Compound, Space group, Method, Mean Bader charge on potassium atoms [e], Mean Bader charge on manganese atoms [e], Mean Bader charge on chlorine atoms [e], Mean Bader charge on fluorine atoms [e]
tetragonal KMnCl2F, P4/mmm, r2SCAN+U, 0.88, 1.55, -0.80, -0.83